## monoclinic Pd$_{3}$Bi$_{2}$Se$_{2}$ in C2/m
r²SCAN results
Pd 4d orbital occupancy per atom: 9.2
E$_{F}$-referenced center of mass of the occupied Pd 4d partial DOS: -3.46 eV
Bi 6s orbital occupancy per atom: 1.9
E$_{F}$-referenced center of mass of the occupied Bi 6s partial DOS: -11.24 eV
Bi 6p orbital occupancy per atom: 2.9
E$_{F}$-referenced center of mass of the occupied Bi 6p partial DOS: -3.48 eV

## SrPt2Sn4 in Pnma
r²SCAN results
density of states at the Fermi level with spin-orbit coupling: 0.45 per eV per atom

## tetragonal SrMnAgP in P4/nmm
r²SCAN results
real permittivity ε′ at 633 nm: 2.2
Im(ε) at 633 nm: 7.5

## Ag4ZnIn in P4/mmm
r²SCAN results
imaginary part of the dielectric constant due to interband transitions at 3 eV: 8.4
imaginary part of the dielectric constant due to interband transitions at 5 eV: 3.0

## tetragonal Ti$_{5}$TaRh$_{2}$ in I4/mmm
r²SCAN results
volume: 15.8 Å3/atom

## BiInBr4 in C2/c
r²SCAN+rVV10 results
volume: 36.4 Å3/atom

## Sr3Pt2Zn9 in Immm
r²SCAN results
imaginary part of the dielectric constant due to interband transitions at 3 eV: 8.0
imaginary part of the dielectric constant due to interband transitions at 5 eV: 4.5

## tetragonal Ra$_{2}$PuS$_{6}$ in P4$_{2}$/nmc
r²SCAN+rVV10 results
S–S nearest-neighbor distance: 2.06 Å
first-neighbor distance r(Pu–S): 2.77 Å
first-neighbor distance r(Ra–S): 3.29 Å

## orthorhombic La$_{2}$NiRhZn$_{4}$ in Amm2
r²SCAN results
elastic tensor component C$_{44}$: 27.1 GPa
elastic tensor component C$_{55}$: 36.9 GPa
elastic tensor component C$_{66}$: 64.1 GPa

## tetragonal BaNiGe$_{3}$ in I4mm
r²SCAN results
ρλ along the worst axis: 22.7 ×10⁻¹⁶ Ω m²

## BaLaAgTe3 in Cmcm
r²SCAN+rVV10 shifted to the HSE06 gap results
n (E ∥ a, λ = 589 nm): 3.19
refractive index for 589 nm light polarised parallel to the b-axis: 3.20
n (E ∥ c, λ = 589 nm): 3.16

## tetragonal NaGa$_{2}$I$_{3}$ in I4/mmm
r²SCAN+rVV10 results
calculated minimum vertical band gap in the presence of SOC: 1.84 eV

## monoclinic Rh$_{2}$Sn$_{5}$ in C2/c
r²SCAN results
Rh 4d contribution to N(E$_{F}$) in states per eV per Rh atom: 0.36
Sn 5s contribution to N(E$_{F}$) in states per eV per Sn atom: 0.072
Sn 5p contribution to N(E$_{F}$) in states per eV per Sn atom: 0.33

## Cs3CeBi2S6 in C2/m
HSE results
calculated direct gap E$_{g}$^dir: 2.84 eV

## tetragonal Cr$_{2}$MnPd$_{9}$ in P4/mmm
r²SCAN results
average atomic basin volume of chromium from Bader analysis: 10.7 Å^3
average atomic basin volume of manganese from Bader analysis: 10.8 Å^3
average atomic basin volume of palladium from Bader analysis: 16.1 Å^3

## monoclinic CoGa$_{2}$Cl$_{8}$ in C2/c
r²SCAN+U+rVV10 results
Co 3d orbital occupancy per atom: 7.2
Co 3d-band center vs. VBM (occupied states): -2.87 eV
Ga 4s orbital occupancy per atom: 0.9
Ga 4s-band center vs. VBM (occupied states): -7.81 eV
Ga 4p orbital occupancy per atom: 1.5
Cl 3p orbital occupancy per atom: 5.4